First-principles data

[HISS+SOC] AgIn2AsSe2 (space group I-4m2), (100) facet, d_slab = 6.4 Å (remark: doubtful: the run may have ended in a false, metastable or unconverged electronic or spin state): electron affinity = 4.71 eV
[vdW-DF] SrMgZn2F8 (space group Cmmm), (010) facet, d_slab = 7.0 Å: electron affinity = 2.95 eV
[HISS] ordered Ga0.6Al0.4P (space group Imm2), (100) facet, d_slab = 7.7 Å: electron affinity = 3.99 eV
[TASK] NiCl2 (space group P63mc), sheet, 2 layers: electron affinity = 5.05 eV
[HSE06+D3(BJ)] Mo3Re2S10 (space group Cm), isolated sheet, layer number N = 1: electron affinity = 4.21 eV
[PBEsol+SOC] BaO, (10-10)-oriented film, about 8 Å thick, with calcium in place of the outermost barium: electron affinity = 2.07 eV
[HISS] ZrMoN2 (space group P31m), (10-10) facet, d_slab = 6.0 Å: electron affinity = 3.05 eV
[HSEsol] CdTiTeO6 (space group P312), (11-20) facet, d_slab = 5.2 Å: electron affinity = 5.07 eV
[MS1] NbGaF6, (001)-oriented film, ~13 Å thick, indexed on the ordered crystal's axes: electron affinity = 4.38 eV
[HSEsol] In3Ga2P5 (space group Imm2), (100) surface, 8.0 Å film: electron affinity = 3.89 eV
[r2SCAN] Cd4HgSeTe4 (space group Cm), (010) facet, d_slab = 4.5 Å: electron affinity = 3.44 eV
[HSE06] Sn2Si5C (space group Cm), (010) facet, d_slab = 3.9 Å: electron affinity = 4.10 eV